Simulation summary

Crystal; Symmetry; System; Theory; Remark; Result
β-Sn; I4_1/amd; dilute solid solution of copper; r²SCAN; it replaces Sn; "enthalpy of dissolution of the solute from its elemental form 0.70 eV; misfit volume ΔV -16.0 Å³ per solute atom; vacancy–solute binding energy at the most strongly binding neighbor site -0.09 eV"
Al; Fm-3m; dilute solid solution of strontium; r²SCAN; it replaces Al; "enthalpy of dissolution of the solute from its elemental form 1.75 eV; ΔH_soln (at solute saturation) 3.05 eV; misfit volume ΔV 25.7 Å³ per solute atom; vacancy–solute binding energy at the most strongly binding neighbor site 0.66 eV"
B1 ScSe; -; dilute solid solution of copper; r²SCAN; "it replaces Se; with a chemical potential of -3.57 eV for the replaced atom"; enthalpy of dissolution of the solute from its elemental form -0.81 eV
ScTi2N3; Immm; dilute Cu solute; r²SCAN; "it replaces Ti; with a chemical potential of -2.86 eV for the replaced atom"; enthalpy of dissolution of the solute from its elemental form 1.80 eV
C54-TiSi2; -; dilute solid solution of gold; r²SCAN; "it replaces Ti; with a chemical potential of -1.59 eV for the replaced atom"; enthalpy of dissolution of the solute from its elemental form 1.50 eV
B20 MnSi; -; dilute solid solution of antimony; r²SCAN; "it replaces Si; with a chemical potential of -0.14 eV for the replaced atom"; enthalpy of dissolution of the solute from its elemental form 1.99 eV
Y5Ru2; C2/c; dilute solid solution of strontium; r²SCAN; "it replaces Y; with a chemical potential of -0.26 eV for the replaced atom"; enthalpy of dissolution of the solute from its elemental form 0.76 eV
GdFeO3-type SrRuO3; -; dilute solid solution of scandium; r²SCAN; "it replaces Ru; with a chemical potential of -1.27 eV for the replaced atom"; enthalpy of dissolution of the solute from its elemental form -8.55 eV
MnPt; P4/mmm; dilute solid solution of ruthenium; r²SCAN; "it replaces Pt; with a chemical potential of -1.32 eV for the replaced atom"; enthalpy of dissolution of the solute from its elemental form -0.04 eV
alpha-IrSn4; -; dilute solid solution of palladium; r²SCAN; "it replaces Ir; with a chemical potential of -0.89 eV for the replaced atom"; enthalpy of dissolution of the solute from its elemental form -0.70 eV
laitakarite (Bi4Se3); -; dilute solid solution of tin; r2SCAN+rVV10; "it replaces Bi; with a chemical potential of 0.0 eV for the replaced atom"; enthalpy of dissolution of the solute from its elemental form -0.11 eV
YCuAl; P-62m; dilute solid solution of rhodium; r²SCAN; "it replaces Cu; with a chemical potential of -0.52 eV for the replaced atom"; enthalpy of dissolution of the solute from its elemental form -1.88 eV